First-principles data

Heusler VMn2Al in Fm-3m
functional: PW91
remark: doubtful
electronic density of states near the Fermi level (within about 0.2 eV): 0.727 states/eV per atom
mean Fermi velocity ⟨vF⟩: 2.124 10⁵ m/s
spin polarization around the Fermi energy: -95.57 %
maximum atom-resolved spin moment: 1.390 μ_B
expt.: ordered moment = 1.5 μB (L21, for Mn, 298 K, neutron powder diffraction)

ZrTaSnS6 in P3m1, at 4 GPa
functional: PBE
electronic density of states near the Fermi level (within about 0.2 eV): 0.261 states/eV per atom

Mo1 N2 W1 in Pmm2
functional: PBE
electronic density of states near the Fermi level (within about 0.2 eV): 0.533 states/eV per atom
mean Fermi velocity ⟨vF⟩: 5.348 10⁵ m/s

rock-salt niobium nitride
functional: revPBE
electronic density of states near the Fermi level (within about 0.2 eV): 0.477 states/eV per atom